[SCAN0] trigonal potassium silver tin fluoride KAgSnF6 [P312]: calculated energy band gap = 5.45 eV
[r²SCAN] ZrPtIn [P-62m]: calculated energy band gap = 0.00 eV
[HSE] stannite Cu2HgSiTe4 [I-42m], -0.8% uniaxial deformation along [100]: calculated energy band gap = 0.83 eV
[r2SCAN+D3(BJ)] monoclinic rubidium bismuth oxide RbBiO2 [C2/c]: calculated energy band gap = 2.37 eV
[GGA-PBEsol] monoclinic Cu2SSc2Te3 [C2], +1.5% biaxial (100) strain at constant perpendicular cell length: calculated energy band gap = 0.00 eV
[HSE] trigonal indium aluminum antimonide InAl3Sb4 [P3m1]: calculated energy band gap = 1.21 eV
[HSE] CaGeO3 perovskite [Pnma], (100) in-plane biaxial strain of -0.75%: calculated energy band gap = 4.04 eV
[TM] FeCo2NiN [P4/mmm]: calculated energy band gap = 0.00 eV
[GW (G0W0@HSE06)] orthorhombic aluminum tungsten nitride AlWN3 [Ama2]: calculated energy band gap = 2.99 eV
[HSE] L12 Fe3Ga [Pm-3m], (001) in-plane biaxial strain of -1%: calculated energy band gap = 0.00 eV
[r²SCAN] wurtzite CdSe [P63mc]: calculated energy band gap = 1.10 eV; vs measured: band gap = 1.74 eV (hexagonal)
[HSEsol] tetragonal Ni-Ru-Al compound NiRuAl2 [I-4m2]: calculated energy band gap = 0.00 eV
[HSE] tetragonal vanadium manganese arsenide VMnAs [P4/nmm]: calculated energy band gap = 0.00 eV
[HSE] Li2SiSe3 [Imm2]: calculated energy band gap = 1.83 eV
[B3LYP] SrO [P42/mnm], on the lattice of BaO: calculated energy band gap = 3.72 eV; vs measured: unstrained SrO (phase not stated): band gap = 5.7 eV (indirect, approximate)
[B1WC] half-Heusler AsCoTi: calculated energy band gap = 2.04 eV